DFT results

NbCoAl (space group Amm2, #38), neutral niobium-site vacancy (next to 7 Al, 5 Co and 4 Nb), supercell size: 36 atoms, reference: pure elements / MACE-MPA-0 (machine-learned potential) / E_form 3.27 eV
Cd2HgZn3Se6 (space group P3m1, #156), neutral interstitial hydrogen, supercell size: 36 atoms, reference: pure elements / DFT-HSE06 (remark: doubtful: it includes the strain energy of another functional's geometry) / E_form 2.33 eV
Pd3SbO8 (space group R-3m, #166), neutral antimony-on-palladium antisite, supercell size: 24 atoms, reference: pure elements / DFT-PBEsol / E_form -2.34 eV
GaAlB2P4 (space group Cm), neutral B vacancy (site 1 of 2), 32-atom cell, from the pure elements / DFT-r2SCAN / E_form 3.37 eV
TiTaC (space group R3m, #160), neutral carbon-site vacancy (site 1 of 2), supercell size: 24 atoms, reference: pure elements / r2SCAN+SOC (remark: doubtful: it includes the strain energy of another functional's geometry) / E_form 2.77 eV
In7GaP3As5 (space group P1), neutral Ga-on-As antisite (site 4 of 5), 32-atom cell, from the pure elements / DFT-PBEsol / E_form 1.76 eV
NbCo4Ag (space group F-43m, #216), neutral interstitial hydrogen, supercell size: 24 atoms, reference: pure elements / DFT-HSE06 (remark: doubtful: it includes the strain energy of another functional's geometry) / E_form -0.12 eV
TiPt2SSe5 (space group P3m1, #156), neutral selenium-site vacancy (site 2 of 5), supercell size: 36 atoms, reference: pure elements / optPBE-vdW (remark: doubtful: it includes the strain energy of another functional's geometry) / E_form 1.44 eV
HfIrRh2 (space group P4/mmm, #123), neutral hafnium-site vacancy, supercell size: 32 atoms, reference: pure elements / MACE-MPA-0 (machine-learned potential) / E_form 5.53 eV
Ga7AlP8 (space group Cm, #8), neutral phosphorus-site vacancy (site 4 of 8), supercell size: 32 atoms, reference: pure elements / DFT-r2SCAN / E_form 2.74 eV
FeIr3Zn2 (space group Cmmm), neutral Zn vacancy (site 1 of 3), 36-atom cell, from the pure elements / PET-OMat-S (machine-learned potential) / E_form 2.13 eV
BiIn2Sb3Te9 (space group P1, #1), neutral antimony-on-indium antisite (site 1 of 2), supercell size: 30 atoms, reference: pure elements / DFT (LDA) (remark: doubtful: it includes the strain energy of another functional's geometry) / E_form 0.29 eV
TiPt3S8 (space group P-3m1, #164), neutral sulfur-site vacancy (site 2 of 4), supercell size: 48 atoms, reference: pure elements / HSE06+D3(BJ) (remark: doubtful: it includes the strain energy of another functional's geometry) / E_form 2.62 eV
SrPd6Sb4 (space group P-6m2, #187), neutral palladium-site vacancy (11-fold site), supercell size: 33 atoms, reference: pure elements / GAM / E_form 0.98 eV
Cs3KS2 (space group P-4m2, #115), neutral cesium-site vacancy (site 1 of 3), supercell size: 24 atoms, reference: pure elements / DFT-PBEsol / E_form 2.44 eV
Ti4Ir7Ge6 (space group Im-3m, #229), neutral germanium-on-iridium antisite (6-fold site), supercell size: 34 atoms, reference: pure elements / MS-B86bl (remark: doubtful: it includes the strain energy of another functional's geometry) / E_form 4.68 eV
Ni3Au2CuSn6 (space group P-3m1, #164), neutral gold-site vacancy, supercell size: 36 atoms, reference: pure elements / PET-OMat-S (machine-learned potential) / E_form 1.09 eV
Ta4WRu3 (space group I4/mmm), neutral W vacancy, 32-atom cell, from the pure elements / DFT-PBEsol / E_form 1.82 eV
TiWN2 (space group P3m1), neutral N vacancy (next to 4 W), 32-atom cell, from the pure elements / r2SCAN+SOC / E_form 1.28 eV
Zr4GaSb (space group P4/mcc), neutral Ga vacancy, 24-atom cell, from the pure elements / DFT-HSE06 (remark: doubtful: it includes the strain energy of another functional's geometry) / E_form 3.22 eV
Mg5Pd (space group P4/mmm, #123), neutral magnesium-site vacancy (site 2 of 3), Pd-rich case, periodic cell with 24 atoms / MACE-MPA-0 (machine-learned potential) / E_form 1.24 eV
InAl3AsSb3 (space group Amm2, #38), neutral aluminum-on-indium antisite, supercell size: 32 atoms, reference: pure elements / PET-MAD-S 1.6 (machine-learned potential) / E_form -0.15 eV
Mg6YAg4 (space group P-6m2), neutral Mg vacancy (13-fold site), 33-atom cell, from the pure elements / PET-MAD-S 1.6 (machine-learned potential) / E_form 1.39 eV
Al6P3As2Sb (space group Cm, #8), neutral arsenic-on-phosphorus antisite (site 1 of 3), supercell size: 36 atoms, reference: pure elements / MS-PBEl (remark: doubtful: it includes the strain energy of another functional's geometry) / E_form 0.26 eV
PdAu9Ag2 (space group P4/mmm), neutral Au vacancy (site 3 of 4), 24-atom cell, from the pure elements / r2SCAN+SOC (remark: doubtful: it includes the strain energy of another functional's geometry) / E_form 0.67 eV
Ca2Ni3CuSi2 (space group P3m1), neutral Si-on-Cu antisite, 32-atom cell, from the pure elements / SevenNet-0 (machine-learned potential) / E_form -0.59 eV
C14 Laves phase GdOs2, neutral gadolinium-site vacancy, Gd-rich case, periodic cell with 36 atoms / DFT-PBEsol / E_form 3.92 eV
Hg3Zn5S8 (space group Pm, #6), neutral sulfur-site vacancy (site 2 of 8), supercell size: 32 atoms, reference: pure elements / r2SCAN+D3(BJ) (remark: doubtful: it includes the strain energy of another functional's geometry) / E_form 1.48 eV
RuRh2Al3 (space group P4/mmm, #123), neutral interstitial boron, supercell size: 24 atoms, reference: pure elements / DFT-HSE06 (remark: doubtful: it includes the strain energy of another functional's geometry) / E_form 2.17 eV
In3Ga4P4As3 (space group R3m, #160), neutral phosphorus-site vacancy (next to 3 Ga and 1 In), supercell size: 42 atoms, reference: pure elements / r2SCAN+D3(BJ) (remark: doubtful: it includes the strain energy of another functional's geometry) / E_form 3.42 eV
CsKZnSn (space group Amm2), neutral Cs vacancy, 32-atom cell, from the pure elements / DFT-PBEsol / E_form 1.18 eV
Zr2Sn3Se10 (space group C2/m, #12), neutral interstitial zirconium, supercell size: 30 atoms, reference: pure elements / MACE-MPA-0+D3(BJ) (machine-learned potential) / E_form -3.22 eV